Computed values

| crystal | space group | case | method | remark | result |
|---|---|---|---|---|---|
| 4H-SiC | - | vanadium at the Si position, 4H polytype, quasi-cubic (k) Si site, charge -1, 2 unpaired electrons, no free-carrier scattering, 1e20 defects/cm³ | r²SCAN + T-matrix and Boltzmann transport | this method missed its lab check on dopants that give free carriers; the defect's scattering is probably a little low; leaves out scattering by the defect's spin or reorientation | mean defect-induced phonon scattering rate at 2 THz 0.21 ns⁻¹; mean defect-induced phonon scattering rate at 3 THz 1.5 ns⁻¹; mean defect-induced phonon scattering rate at 4 THz 10 ns⁻¹; mean defect-induced phonon scattering rate at 6 THz 210 ns⁻¹; mean defect-induced phonon scattering rate at 8 THz 93 ns⁻¹; mean defect-induced phonon scattering rate at 12 THz 67 ns⁻¹ |
| beta-Ga2O3 | C2/m, monoclinic | Fe_Ga, octahedral Ga site, neutral, 5 unpaired electrons, 1e20 defects/cm³ | PBEsol (partly with r²SCAN force constants) + T-matrix and Boltzmann transport | the same calculation in r2SCAN missed its lab check; leaves out scattering by the defect's spin or reorientation; the change in the bonds probably reaches beyond the atoms calculated | mean defect-induced phonon scattering rate at 1.5 THz 0.086 ns⁻¹; mean defect-induced phonon scattering rate at 2 THz 0.27 ns⁻¹; mean defect-induced phonon scattering rate at 3 THz 1.3 ns⁻¹; mean defect-induced phonon scattering rate at 4 THz 4.6 ns⁻¹; mean defect-induced phonon scattering rate at 6 THz 3.5 ns⁻¹ |